Calculated properties

Compound; Method; Result
gas-phase reaction ScBr₃ + CH₃SH → Sc(CH₃S)Br₂ + HBr; ωB97X-D3(BJ); "Sc-Br distance (reacting bond in the first reactant) 2.41 Å; Sc-Br Mayer bond order (reacting bond in the first reactant) 1.12; Hirshfeld charge on the Sc in the first reactant 0.59 e; H-S distance (reacting bond in the second reactant) 1.34 Å; H-S Mayer bond order (reacting bond in the second reactant) 0.98"
gas-phase reaction ScBrF₂ + HF → ScF₃ + HBr; ωB97X-D3(BJ); "Sc-Br distance (reacting bond in the first reactant) 2.45 Å; Sc-Br Mayer bond order (reacting bond in the first reactant) 1.00; Hirshfeld charge on the Sc in the first reactant 0.87 e; H-F distance (reacting bond in the second reactant) 0.93 Å; H-F Mayer bond order (reacting bond in the second reactant) 0.97"